## LuHfF7 in P42mc
r2SCAN results
volume: 15.2 Å³/atom

## KGeBr3 in R3c
r2SCAN+rVV10 results
net moment: 0.00 μB/atom

## orthorhombic YTi2Si (yttrium titanium silicide) in #63
r2SCAN results
largest atomic moment: 0.14 μB
magnetisation: 0.05 T
size of the spin polarisation at Fermi level: 17 %
lead of parallel spins over the best other order: 27 meV per magnetic atom

## monoclinic ZrNbSnSb (zirconium niobium tin antimonide) in #4, (100) facet
RPBE results
adsorption energy of H by RPBE: -0.32 eV

## MoSe2:Nb ([Nb] = 10^20.7 cm⁻³, growth temperature 1100 °C, anion share 0.65)
VASP (PBEsol) results
log10 of the holes per cm³: 20.70
acceptor level: 0.0840 eV
log10 of the solubility per cm³: 21.17
supersaturation: -0.343 eV

## LaBiO2Cl2 in P21/m
r2SCAN results
energy of formation: -2.48 eV/atom

## Y3Si5 on Si, 3/3 Ge in plane 1, doped to 2.5 × 10²⁰ cm⁻³
Our DFT code (r2SCAN) results
electron barrier: 0.000238 eV
Fermi level's depth in the slab's own bands: 0.00 eV
log10 of the n-type contact resistivity: -9.33 Ω cm²
log10 of the p-type contact resistivity: -7.87 Ω cm²

## SiC: 4H-SiC with 2 N and 1 Si added, structure 1e1d64
r2SCAN results
energy from the start: -5.31 eV